{"compound": "ZnTe (F-43m) with 6.25% of the Zn atoms replaced by Na (1.1×10²¹ cm⁻³)", "system": "ordered neutral dopants, r2SCAN+rVV10 lattice parameters of the pristine host, spin-orbit coupling neglected", "method": "TASK on r²SCAN geometries", "remark": "not checked against measurements", "dopant scattering potential for holes (rms matrix element times cell volume, between states 0.73 Å⁻¹ apart and 0.23 eV from the band edge) [eV Å³]": 64}
{"compound": "GaAs (F-43m) with 6.25% of the As atoms replaced by Sn (1.4×10²¹ cm⁻³)", "system": "periodic charge-neutral doping, pristine r2SCAN lattice constants, SOC not included", "method": "DFT (r2SCAN)", "remark": "not checked against measurements", "dopant scattering potential for holes (rms matrix element times cell volume, between states 0.78 Å⁻¹ apart and 0.29 eV from the band edge) [eV Å³]": 170}